a-InGaZnO4 obtained at a quenching rate of 3 K ps⁻¹, O atom (bonded to 1 In, 1 Ga and 2 Zn at 1.85 to 2.14 Å), melt-quench model no. 3, without defects; LAK on r²SCAN geometries (remark: such values missed their lab check; a learned potential made the glass; the sign means little, as η is near 1); ¹⁷O NMR quadrupolar coupling parameter C_Q 2.15 MHz